DFT results

[PBE0-D3(BJ)] the gas-phase reaction La(NMe2)3 + NH3 → La(NH2)(NMe2)2 + HNMe2 (remark: not checked against measurements; the saddle lies below the separated products; the reactants first form a complex; the barrier from the reactants' complex may be much higher): activation enthalpy at 298 K (one step, from separated reactants) = -41.9 kJ/mol, activation entropy at 298 K and 1 bar (one step, from separated reactants) = -142 J/(mol K)
[DFT-r2SCAN] amorphous phase of In-Ga-Zn-O with 1:2:1 cation stoichiometry, O atom (bonded to 3 In and 1 Ga; 2.96 Å from the defect) at interstitial H (charge -1; as H on metal; nearest metals In at 1.8 Å, Ga at 2.2 Å, Ga at 2.7 Å, Zn at 3.1 Å and In at 3.1 Å) (remark: not checked against measurements; a learned potential made the glass; usually not the lowest form at this charge; without the cell's charged background, about 0.2 eV higher per unit of positive charge; with the core hole its sign may differ): initial-state O 1s binding-energy shift (relative to its element's mean in the defect-free film) = 0.08 eV, initial-state O 1s binding-energy shift (relative to the same atom without the defect) = -0.31 eV
[r2SCAN-D4//ωB97X-D3(BJ)] gas-phase dissociation MgCl(OiPr) → MgCl + OiPr (remark: not checked against measurements): bond dissociation energy at 0 K = 3.84 eV
[DFT-HSE06] 4H-SiC [P63mc], Ni on Si's site, 4H polytype, charge 0, spin 1, on the hexagonal site of Si, about Cs symmetry, nucleus: C with 3 Si at 1.86 Å and 1 Ni at 1.95 Å, 1.95 Å from the atom with the most spin: isotropic ¹³C hyperfine coupling a = 29.3 MHz, axial ¹³C hyperfine coupling b (A∥ = a + 2b) = 11.0 MHz, net spin on the atom (in its Voronoi cell) = 0.240 electrons, net s spin on the atom (in its PAW sphere) = 0.012 electrons, net p spin on the atom (in its PAW sphere) = 0.121 electrons
[harmonic transition-state theory on RPBE//rev-vdW-DF2] the reaction Ti(CH3CH(CH3)O)2(NH3)* → Ti(CH3CH(CH3)O)2(NH2)* + H* on N/Ti-terminated TiN(100) (remark: the barrier may be too low, as DFT didn't follow the whole path): log10 of the forward rate constant in s⁻¹ (200 °C) = 7.5, log10 of the forward rate constant in s⁻¹ (300 °C) = 8.3, log10 of the forward rate constant in s⁻¹ (400 °C) = 8.8, log10 of the backward rate constant in s⁻¹ (300 °C, per site at unit coverages) = 5.9
[HSE06-D3(BJ)//r2SCAN+rVV10] amorphous Si3N4 with 4.3 NH2 and 4.3 NH per nm², reaction [C5H7O2]* + TiCl4 → Cl* + [C5H7O2]TiCl3 at a full inhibitor layer of acetylacetone (enol) (bound by Hacac + NH2* → C5H7O2* + NH3; 3.4 per nm²), 1.16 nm² cell (remark: not checked against measurements; a higher saddle may lie on the way; its edge-sharing tetrahedra may be unusually reactive; one patch of a glass that a learned potential made; the slab has a lower form): transition-state energy (relative to the separated reactants) = 2.38 eV, activation barrier (from the adsorbed state) = 3.46 eV
[transition-state theory with Eckart tunneling on ωB97M-V//ωB97X-D3(BJ) (ωB97X-V for some structures)] gas-phase ligand exchange between MoOCl₄ and AlH₃ to form MoH(O)Cl₃ and AlH₂Cl (remark: not checked against measurements; in ωB97M-V at 300 °C it's limited by collisions, so only an upper bound; overstated, as the saddle lies below the reactants): log10 of the rate constant in cm³ molecule⁻¹ s⁻¹ (100 °C, high-pressure limit) = -9.4, log10 of the rate constant in cm³ molecule⁻¹ s⁻¹ (200 °C, high-pressure limit) = -9.3, log10 of the rate constant in cm³ molecule⁻¹ s⁻¹ (300 °C, high-pressure limit) = -9.3, log10 of the rate constant in cm³ molecule⁻¹ s⁻¹ (400 °C, high-pressure limit) = -9.2
[r2SCAN+rVV10] clean Ru(0001), Al atom (in CH3Al; bonded to C, and to 3 Ru of the surface) of reacted AlMe2Cl (split into CH3Al (on Ru), CH3 (on Ru) and Cl (on Ru)), coverage 0.99 × 10¹⁴ cm⁻² (remark: other products may be lower): bond length Al-C = 1.95 Å, shortest bond length Al-Ru (to the surface) = 2.51 Å, longest bond length Al-Ru (to the surface) = 2.61 Å, height above the adsorbate-free surface's top heavy atom = 2.0 Å